Simulation summary

hafnium zirconate [Pc], complex formed by a C-on-O substitution and a F-on-O substitution, polar orthorhombic phase, Hf and Zr in alternate (001) planes, charge +1, on the O site with 2 Zr at 2.04 to 2.16 Å and 1 Hf at 2.13 Å and the O site with 2 Hf at 2.04 to 2.13 Å and 1 Zr at 2.17 Å by r2SCAN meta-GGA (remark: such values missed their lab check) → initial-state O 1s binding-energy shift from the perfect crystal (one atom 3.8 Å from the defect's centre, the lower in value of 2 sorts there) 0.13 eV, initial-state O 1s binding-energy shift from the perfect crystal (one atom 3.8 Å from the defect's centre, the higher in value of 2 sorts there) 0.34 eV, initial-state O 1s binding-energy shift from the perfect crystal (one atom 4.0 Å from the defect's centre) 0.07 eV, initial-state O 1s binding-energy shift from the perfect crystal (one atom 5.0 Å from the defect's centre) 0.34 eV, initial-state O 1s binding-energy shift from the perfect crystal (one atom 5.6 Å from the defect's centre) 0.34 eV
alpha-quartz SiO2 [P3221], P on Si's site next to interstitial O, charge +1 by r2SCAN meta-GGA (remark: such values missed their lab check) → initial-state O 1s binding-energy shift from the perfect crystal (mean over 2 atoms 3.6 Å from the defect's centre) 0.57 eV, initial-state O 1s binding-energy shift from the perfect crystal (one atom 3.9 Å from the defect's centre) 0.83 eV, initial-state O 1s binding-energy shift from the perfect crystal (one atom 4.1 Å from the defect's centre) 0.78 eV
monoclinic hafnium(IV) oxide, Ru at an interstitial site, defect charge of 0 by r2SCAN meta-GGA (remark: such values missed their lab check) → initial-state O 1s binding-energy shift from the perfect crystal (one atom 4.1 Å from the defect's centre) 0.17 eV
alpha-Al2O3 [R-3c], interstitial H next to interstitial H, charge +2 by r2SCAN meta-GGA (remark: such values missed their lab check) → initial-state O 1s binding-energy shift from the perfect crystal (one atom 1.5 Å from the defect's centre) 1.34 eV, initial-state O 1s binding-energy shift from the perfect crystal (one atom 1.9 Å from the defect's centre) 1.20 eV, initial-state O 1s binding-energy shift from the perfect crystal (one atom 2.0 Å from the defect's centre) 2.18 eV, initial-state O 1s binding-energy shift from the perfect crystal (one atom 2.1 Å from the defect's centre, the lower in value of 2 sorts there) 0.90 eV, initial-state O 1s binding-energy shift from the perfect crystal (one atom 2.1 Å from the defect's centre, the higher in value of 2 sorts there) 2.09 eV, initial-state O 1s binding-energy shift from the perfect crystal (one atom 2.4 Å from the defect's centre) -0.35 eV
β-gallium sesquioxide [C2/m], complex formed by a Zn-on-Ga substitution and H at an interstitial site, q = 0, 4-fold coordinated Ga site, host Ga–O bond lengths 1.84–1.87 Å by r2SCAN meta-GGA (remark: such values missed their lab check) → initial-state O 1s binding-energy shift from the perfect crystal (one atom 3.6 Å from the defect's centre) 0.06 eV
indium gallium zinc oxide [P2/m], complex formed by antisite Ga on the Zn sublattice and a Zn-site vacancy, row-ordered Ga/Zn, charge state -1 by r2SCAN meta-GGA (remark: such values missed their lab check) → initial-state O 1s binding-energy shift from the perfect crystal (one atom 1.4 Å from the defect's centre) -0.52 eV, initial-state O 1s binding-energy shift from the perfect crystal (one atom 1.6 Å from the defect's centre) -0.40 eV, initial-state O 1s binding-energy shift from the perfect crystal (mean over 2 atoms 2.8 Å from the defect's centre, the lower in value of 2 sorts there) -1.12 eV, initial-state O 1s binding-energy shift from the perfect crystal (mean over 2 atoms 2.8 Å from the defect's centre, the higher in value of 2 sorts there) -0.17 eV, initial-state O 1s binding-energy shift from the perfect crystal (one atom 3.4 Å from the defect's centre, the lower in value of 2 sorts there) -1.12 eV, initial-state O 1s binding-energy shift from the perfect crystal (one atom 3.4 Å from the defect's centre, the higher in value of 2 sorts there) -0.14 eV
disilicon dinitride oxide [Cmc2₁], H at an interstitial site, defect charge of -1 by r2SCAN meta-GGA (remark: such values missed their lab check) → initial-state O 1s binding-energy shift from the perfect crystal (one atom 2.2 Å from the defect's centre) -1.37 eV, initial-state N 1s binding-energy shift from the perfect crystal (mean over 2 atoms 2.4 Å from the defect's centre, the lower in value of 2 sorts there) -1.14 eV, initial-state N 1s binding-energy shift from the perfect crystal (one atom 2.4 Å from the defect's centre, the higher in value of 2 sorts there) -0.69 eV, initial-state O 1s binding-energy shift from the perfect crystal (one atom 2.6 Å from the defect's centre) -0.53 eV, initial-state N 1s binding-energy shift from the perfect crystal (one atom 3.1 Å from the defect's centre) -0.55 eV, initial-state N 1s binding-energy shift from the perfect crystal (one atom 3.3 Å from the defect's centre) -0.36 eV